La₂Ni₈AlGa (P6̄m2); PBEsol; volume per atom 14 Å^3/atom